Simulation summary

Mo (Im$\bar{3}$m, #229), Cu_Mo–Cu_Mo defect pair, 108-site supercell by r2SCAN meta-GGA → d(Cu–Cu) in the lowest-energy structure found 2.66 Å